Fe3Al2Si4(110) surface (Cmcm, #63) (nonmagnetic calculation) was studied in r2SCAN, where its workfunction equals 4.68 eV.